Computed values

## Mg3In4Ga in I4/mmm
r2SCAN meta-GGA results
average partial charge on magnesium by Bader partitioning: 1.42 e
average partial charge on indium by Bader partitioning: -0.95 e
average partial charge on gallium by Bader partitioning: -0.49 e

## La2NpO6 in C2/m
r2SCAN meta-GGA results
volume magnetization μ_0M: 0.090 T